compound, space group, method, shear elastic modulus [GPa], modulus of elasticity [GPa], lab value
SrY2Al2Ge2Te3, R3m, DFT (r2SCAN), 17, 42, -
PdF2-type nickel(II) fluoride, Pa-3, r²SCAN+U, 62, 162, NiF2 (P42/mnm): shear modulus = 45.9 GPa
scandium carbide (Sc4C3), I-43d, r²SCAN+rVV10, 74, 185, -
CdZnSi2As4, I-4, DFT (r2SCAN), 41, 103, -
K16Zn8OTe15, Pmn21, r²SCAN+rVV10, 8, 21, -
LiBiO3, R-3, DFT (r2SCAN), 21, 56, -
KTlLa4O4Te3, Cmmm, DFT (r2SCAN), 19, 51, -
Ag8Cd3MnSn3SiTe12S4, Pm, r²SCAN+rVV10, 13, 36, -
CaYZnSbTe2, R-3m, DFT (r2SCAN), 15, 37, -
sodium nickel aluminum oxide (NaNi2AlO6), Pmm2, r²SCAN+U+rVV10, 40, 101, -
nickel copper germanide (NiCu17Ge2), Pmm2, DFT (r2SCAN), 52, 141, -
strontium iridium oxide (Sr3Ir2O9), R-3c, DFT (r2SCAN), 20, 55, -